P3S4Sc8 (C2/m) was studied in HSEsol, where its DOS near E_F (about ±0.4 eV) equals 0.319 states/eV per atom.